Computed values

r²SCAN+D3(BJ) gives Sc_{Zn} in monoclinic ZnWO₄ (1 out of 4) a net spin magnetic moment per cell of 1 μ_B and a largest local spin magnetic moment μ_spin of 0.223 μ_B.
mBEEF predicts that the (010) facet of BaAg₂Te₂ (No. 62) (6.9 Å thin film) (remark: doubtful: it includes the strain energy of another functional's geometry) has a surface energy of 0.4 J m-2.
OFR2 gives HfWO₄ (No. 65) a density of states N(E) averaged over approximately EF ± 0.2 eV of 0.744 states/eV per atom.
mBEEF predicts that the (101) facet of Co₅Si (No. 123) (9.9 Å thin film) has a work function of 4.5 eV.